* Al5P3BiSb (R3m), shear strain of +3.6% between the [1-100] and [0001] directions: r2SCAN density of states within about 0.2 eV of the Fermi level 0.049 states/eV per atom, energy relative to the unstrained cell 3.117 meV/atom, shear stress 1.130 GPa
* Ge2SSe3 (Cm), -3.6% equibiaxial strain in (001): rVV10 energy relative to the unstrained cell 15.20 meV/atom, mean in-plane stress, positive in tension -2.526 GPa
* Fe2CoNiPd4P4 (I-42m): PBEsol density of states within about 0.4 eV of the Fermi level 0.399 states/eV per atom, shear modulus (Hill average) 73.61 GPa, Young's modulus (Hill average) 197.9 GPa, highest zone-centre vibration of the computed cell 461.5 cm⁻¹, energy of mixing from FeCoPd2P2 and FeNiPd2P2 in the P-4m2 structure -8.326 meV/atom, Poisson's ratio (Hill average) 0.344
* half-Heusler TiPtGe (F-43m), +3% equibiaxial strain in (110): r2SCAN energy relative to the unstrained cell 25.61 meV/atom, mean in-plane stress, positive in tension 7.550 GPa
* LuZr3 (Pmm2): r²SCAN+D3(BJ) volume 24.1 Å³ per atom
* omega-phase zirconium: r2SCAN resistivity times mean free path, ρλ (in the basal plane) 13.39 10⁻¹⁶ Ω m², resistivity times mean free path, ρλ (along c) 14.64 10⁻¹⁶ Ω m²
* CoPdNi4 (P2/m): PBEsol+SOC density of states within about 0.4 eV of the Fermi level 1.442 states/eV per atom, largest spin moment on one atom 1.849 μB, largest orbital moment on one atom, in size 0.102 μB
* Ca2PdSn (P4/mmm): PET-OMAD-S (machine-learned potential) (remark: without LO-TO splitting) highest zone-center phonon 199 cm⁻¹
* Mg3ZnO4 (P-6m2), -0.75% equibiaxial strain in (0001): HSE06 computed band gap 4.09 eV
* TaNb2P3 (I41md): HISS computed band gap 0.00 eV
* NaHgSbS4 (I-4): PBEsol elastic constant C13 14.32 GPa, elastic constant C33 18.12 GPa, elastic constant C44 4.95 GPa, Poisson's ratio (Hill average) 0.394, longitudinal speed of sound in a polycrystal 2.313 km/s, transverse speed of sound in a polycrystal 0.966 km/s
* Ga4In2N2Sb3As (P1): r2SCAN density of states within about 0.4 eV of the Fermi level 0.054 states/eV per atom, highest zone-centre vibration of the computed cell 599.9 cm⁻¹, energy of mixing from Ga2InNSb2 and Ga2InNAs2 in the Imm2 structure 14.15 meV/atom
* Pb5Si2C (P3m1): mBEEF (remark: doubtful) density of states within about 0.2 eV of the Fermi level 0.328 states/eV per atom
* BiIn3Se6 (Pm): r²SCAN+D3(BJ) (remark: without LO-TO splitting) highest zone-center phonon 216 cm⁻¹
* kesterite-type Cu2ZnGeTe4, -0.5% equibiaxial strain in (110): r2SCAN lattice constant c 11.93 Å, density 5.960 g/cm³, mean distance to the nearest neighbour 2.573 Å, shortest distance from Zn to its first shell of neighbours 2.629 Å, longest distance from Zn to its first shell of neighbours 2.633 Å, strain normal to the (110) plane 0.351 %; vs experiment: unstrained Cu2ZnGeTe4 (stannite, I-42m): density = 6.067 g/cm³ (300 K, X-ray)
* Zn6Ta3VO16 (Cm): PBEsol static dielectric constant 12.3
* Fr2MnCl6 (Fm-3m): PBEsol shear modulus (Hill average) 5.72 GPa, Young's modulus (Hill average) 14.68 GPa, elastic constant C11 17.35 GPa, elastic constant C12 8.16 GPa, elastic constant C44 6.63 GPa, largest spin moment on one atom 2.777 μB
* Ta2Si (ditantalum silicide) (P-3m1): PBEsol volume 17.2 Å³ per atom
* TiAuAl2 (P4/mmm): HSE06 lowest optical phonon at the zone centre (negative if imaginary) 134.6 cm⁻¹
* GeTiO4 (Cmmm): r2SCAN density 5.166 g/cm³, mean distance to the nearest neighbour 1.906 Å, lattice constant a 6.384 Å, lattice constant b 6.420 Å, lattice constant c 2.894 Å, mean distance from the Ti site to its 6 nearest neighbours 1.950 Å
* BaCaSnO4 (Cmcm), at the lattice parameters of BaSrSnO4: SCAN0 computed smallest direct gap 5.201 eV
* cubic BaMoO3: SG4 volume 12.9 Å³ per atom
* LaLu2F3At6 (Cm): rVV10 (remark: without LO-TO splitting) highest zone-center phonon 266 cm⁻¹
* ZrCuGa (P-6m2): PBEsol volume 16.1 Å³ per atom